crystal & case & method & ionization potential [eV] \\
\hline
ScSe2 & sheet & DFT (PBEsol) & 6.0 \\
Sb₆SeTe₈ & neutral V_Te (site 2 of 4) in a sheet, 30-atom supercell & HSE12 & 5.2 \\